DFT results

am-InGaZnO4, Ga atom (bonded to 4 O and 1 H; to 4 O without the defect; 2.07 Å from the defect) at interstitial H (charge -1; as H on metal; nearest metals Ga at 1.6 Å, Ga at 2.1 Å, Zn at 3.3 Å, In at 3.3 Å and Ga at 3.3 Å) by LAK on r2SCAN geometries (remark: such values missed their lab check; a learned potential made the glass; usually not the lowest form at this charge) => ⁷¹Ga quadrupole coupling constant (C_Q) 19.8 MHz
amorphous Ga2O3, Ga atom (bonded to 4 O; 3.38 Å from the defect) at an O vacancy holding one H (charge +1; as H on metal; the missing O was bonded to 3 Ga; nearest metals Ga at 1.7 Å, Ga at 1.9 Å, Ga at 2.5 Å, Ga at 3.1 Å and Ga at 3.5 Å) by HSE06 on r2SCAN geometries (remark: such values missed their lab check; a learned potential made the glass; the sign means little, as η is near 1) => ⁷¹Ga quadrupole coupling constant (C_Q) -12.0 MHz